First-principles data

We ran r2SCANh on tetragonal AlLiS₂ (space group I-42d, no. 122) and found that its calculated band gap is 4.42 eV. When orthorhombic ThC₂Cl₂ (space group Pmmn, no. 59) is calculated with DFT-HSE06, the calculated band gap is 3.30 eV. When trigonal Pt₆CaB₄ (space group P-3m1, no. 164) (no spin) is calculated with DFT-r2SCAN, the calculated band gap is 0.00 eV. When triclinic NiCuF₆ (space group P-1, no. 2) is calculated with r2SCAN+U, the calculated band gap is 0.23 eV. When tetragonal MgAc₂Sb₄ (space group P-4m2, no. 115) is calculated with DFT-r2SCAN, the calculated band gap is 0.00 eV. We ran DFT-HSE06 on orthorhombic Cu₂CsIBr₂ (space group Cmcm, no. 63) and found that its calculated band gap is 3.27 eV. When orthorhombic HoO₂H (space group Pmn2₁, no. 31) is calculated with DFT-HSE06 (remark: 4f levels left out), the calculated band gap is 5.82 eV. When tetragonal NaSb (space group I4₁/acd, no. 142) is calculated with DFT-HSE06, the calculated band gap is 0.00 eV. In the lab, NaSb (P21/c) shows a band gap of 0.82 eV. We ran DFT-PBEsol on hexagonal Cu₃Nb₂Ti₂ (space group P6/mmm, no. 191) and found that its calculated band gap is 0.00 eV. When tetragonal AuLiO (space group I4/mmm, no. 139) is calculated with DFT-HSE06, the calculated band gap is 1.77 eV. When monoclinic ZrSc₂Cl₄ (space group C2/m, no. 12) is calculated with DFT-HSE06, the calculated band gap is 0.60 eV. When orthorhombic MgCaSr₂Si₂ (space group Pccm, no. 49) is calculated with DFT-HSE06, the calculated band gap is 0.73 eV.